Simulation summary

rev-vdW-DF2 run on B2NAs [P3m1] finished: D(E) averaged from about 0.2 eV below to about 0.2 eV above EF = 0.167 states/eV per atom
DFT-r2SCAN run on ZnPbSe2 [P4mm] finished: D(E) averaged from about 0.2 eV below to about 0.2 eV above EF = 0.193 states/eV per atom, mean magnitude of the group velocity on the Fermi surface = 5.086 10⁵ m/s
DFT (LDA) run on Sn4ZnSe5 [I4/mmm], at 2 GPa finished: D(E) averaged from about 0.2 eV below to about 0.2 eV above EF = 0.111 states/eV per atom
DFT-PBEsol run on Bi2RuVO6 [P4/mmm] finished: D(E) averaged from about 0.2 eV below to about 0.2 eV above EF = 0.620 states/eV per atom, spin polarization near the Fermi level = 55.85 %, largest atomic spin magnetic moment = 0.998 μB